Formula; Symmetry; Functional; Near-Fermi-level density of states (DOS, window half-width ≈ 0.4 eV) [states/eV per atom]
orthorhombic SrMg; Cmmm, orthorhombic; PBE+D3(BJ); 0.898